Relaxed structures from a DFT study of cleavage through a sheet of Zn on Ru sites in the (0001) plane of Ru (P63/mmc); 3.95 Zn per nm² or 1 per 4 primitive cells of the plane, neutral cell, cut between atomic planes 2.13 Å apart

They can include metastable forms, forms that only their symmetry keeps from distorting, and reference structures, such as a clean host or a free molecule. Many lattices were held, and may come from another functional. Learned potentials proposed many of the starting structures, and made any amorphous part.

A slab (31 Ru and 1 Zn atoms), relaxed in r2SCAN with the first 8 atoms held:
32
Lattice="5.4084 0 0 2.7042 4.6838 0 0 0 27.4" pbc="T T F"
Ru 1.352 0.781 12.641
Ru 4.056 0.781 12.641
Ru 2.704 3.123 12.641
Ru 5.408 3.123 12.641
Ru 2.704 1.561 14.771
Ru 5.408 1.561 14.771
Ru 4.056 3.903 14.771
Ru 6.761 3.903 14.771
Ru 2.708 1.559 6.338
Ru 5.419 1.559 6.337
Ru 4.064 3.899 6.341
Ru 6.768 3.895 6.337
Ru 1.358 0.774 8.377
Ru 4.063 0.777 8.39
Ru 2.713 3.121 8.377
Ru 5.412 3.12 8.377
Ru 2.706 1.56 10.515
Ru 5.413 1.56 10.514
Ru 4.06 3.901 10.522
Ru 6.764 3.899 10.514
Ru 1.348 0.776 16.888
Ru 4.052 0.783 16.901
Ru 2.707 3.128 16.888
Ru 5.4 3.127 16.886
Ru 2.713 1.556 18.996
Ru 5.386 1.555 18.994
Ru 4.053 3.905 19.035
Ru 6.755 3.926 18.994
Ru 1.334 0.782 21.068
Ru 2.694 3.137 21.068
Ru 5.41 3.122 21.066
Zn 4.04 0.79 21.317

A periodic cell of the crystal with a sheet of the guest (Ru31Zn), relaxed in r2SCAN:
{"group": "P-6m2", "cell": {"a": 5.408, "c": 17.019}, "sites": [["Ru", "1d", "1/3", "2/3", 0.5], ["Ru", "2g", 0, 0, 0.1238], ["Ru", "2g", 0, 0, 0.3745], ["Ru", "2h", "1/3", "2/3", 0.2499], ["Ru", "3j", 0.3309, 0.1655, 0], ["Ru", "3k", 0.3334, 0.1667, 0.5], ["Ru", "6n", 0.0006, 0.5003, 0.3754], ["Ru", "6n", 0.3319, 0.166, 0.2507], ["Ru", "6n", 0.5002, 0.0003, 0.1274], ["Zn", "1c", "1/3", "2/3", 0]]}
